DFT-HSE06 predicts that the O(P)-O(P) associate in zinc-blende indium(III) phosphide (charge +1, spin 1/2, about Cs symmetry, nucleus: In with 1 O at 2.43 Å and 2 P at 2.62 Å, with the most spin) (remark: this charge is never the stable one; the isotropic part lacks core polarization) has a principal ¹¹⁵In hyperfine value (smallest in size) of 4277 MHz, a principal ¹¹⁵In hyperfine value (middle in size) of 4279 MHz and a principal ¹¹⁵In hyperfine value (largest in size) of 4520 MHz.

DFT-HSE06 gives a Cd(In) center in bixbyite indium(III) oxide [#206] (charge +1, spin 1, on the In site with 6 O at a mean 2.19 Å, about C2 symmetry, nucleus: In with 6 O at 2.13 to 2.22 Å, 4.33 Å from the atom with the most spin, mean of 2 alike) (remark: a lower, rearranged state exists; the isotropic part lacks core polarization) a principal ¹¹⁵In hyperfine value (smallest in size) of -23.3 MHz, a principal ¹¹⁵In hyperfine value (middle in size) of -24.8 MHz and a principal ¹¹⁵In hyperfine value (largest in size) of -25.1 MHz.